First-principles data

harmonic transition-state theory on r²SCAN+rVV10//rev-vdW-DF2 predicts that the H-transfer step from adsorbed Rh(CH<sub>2</sub>CHCH<sub>2</sub>)<sub>3</sub> to the Rh(100) surface, Rh(CH<sub>2</sub>CHCH<sub>2</sub>)<sub>3</sub>* → Rh(CH<sub>2</sub>CHCH<sub>2</sub>)<sub>2</sub>(CH<sub>2</sub>CHCH)* + H* (remark: the same calculation in rev-vdW-DF2 missed its lab check on barriers; a bond is so stretched that an adsorbate may be little more than its pieces; it probably has a faster way to split) has a lg(k<sub>fwd</sub>/s⁻¹) at 200 °C of 11.5, a lg(k<sub>fwd</sub>/s⁻¹) at 300 °C of 11.8, a lg(k<sub>fwd</sub>/s⁻¹) at 400 °C of 12.1 and a log10 of the reverse rate constant in s⁻¹ at 300 °C, per site at unit coverages of 5.2.